compound, symmetry, system, method, remark, a_iso(¹¹B) [MHz], dipolar hyperfine coupling T of ¹¹B (A∥ = a_iso + 2T) [MHz], e²qQ/h for ¹¹B [MHz], integrated spin magnetization in the atom's Voronoi volume [electrons]
cubic BN, "F-43m, No. 216", "pair made of a missing boron atom and a sulfur-on-nitrogen substitution, charge +1, spin 1/2, about Cs symmetry, nucleus: B with 4 N at 1.55 to 1.58 Å, 1.55 Å from the atom with the most spin, mean of 2 alike", DD-PBE0 on HSE06 geometries, may be spin-contaminated, -16.0, 2.73, 0.32, -0.003